[DFT-PBE] Ti2CGe MAX phase (P63/mmc), V substituting for Ti, 1 in 16 (remark: doubtful: the average over energy may be far from the value at the Fermi level itself, and can even change the other way): density of electronic states g(E) within roughly 0.4 eV on either side of the Fermi level = 0.444 states/eV per atom
[r2SCAN+D4] hexagonal LiC6 (P6/mmm), neutral interstitial O, 42-atom simulation cell (remark: doubtful): density of electronic states g(E) within roughly 0.4 eV on either side of the Fermi level = 0.137 states/eV per atom